{"compound": "Ni3InGa3", "space_group": "P-3m1", "method": "r2SCAN", "volume [Å³/atom]": 14.5}